SOGGA gives a neutral Cu-on-In antisite (Cu_In) (10-fold site) in monoclinic CaCu4In8 in C2/m, monoclinic (26-atom cell) a density of states within about 0.4 eV of the Fermi level of 0.332 states/eV per atom.